Compound; Space group; System; Theory; Remark; CBM effective mass [m₀]
VCsOBr₂Cl₂; C2; -; PBEsol; doubtful; 3.48
HgCsF; P4/nmm; -; r2SCAN; -; 0.27
lanthanum hafnate; C2/m; -; r2SCAN; -; 0.53
CsK2AgO2; I4/mmm; -; PBEsol; -; 0.82
ZnCdMg₂Se₃S; Amm2; -; r2SCAN; -; 0.18
lithium aluminum selenide; P3̄m1; -; PBEsol; -; 0.35
In₆PAs₅; C222; -; r2SCAN+D3(BJ); -; 0.02
Zn₄HgS₅; I4̄m2; -; HSE06; -; 0.19
LiK₃O₂; Pn3̄m; -; r2SCAN; -; 0.45
ZnMg₃Se₃Te; Pm; -; r2SCAN; -; 0.19
Cd₃LiNaO₄; Cm; -; PBEsol; -; 0.18
MgBa₄Te₅; R3̄m; -; HSE06; -; 0.39
Na2LiSb; F-43m; -; PBEsol; -; 0.27
Ga₂Na₂SSe₃; C2; -; r2SCAN; -; 0.26
ZnKRbO₂; I4mm; -; revTPSS; -; 0.58
Cd₂MgS₃; P3m1; +1.2% biaxial strain in the (0001) plane; GLLB-SC; -; 0.21
Cd₂ZnC₃N₆; C2/m; -; MS-B86bl; doubtful; 0.67
BaRbSb; P6₃/mmc; -; MVS; -; 0.29
B3Al2As4Sb; R3m; -; HSE06; doubtful; 0.23
IrVGe; F4̄3m; -; PBEsol; doubtful: the gap is so narrow that the bands may be inverted; 0.36
I₂BrF; C2/m; -; HSE06+D3(BJ); -; 0.77
W₂SrBaO₈; I4̄; -; r2SCAN; doubtful; 1.99
Ag3TlBi2O6; C2/m; -; HSE06; -; 0.74
GaTlSSe; R3m; -; HSE06+D3(BJ); -; 0.12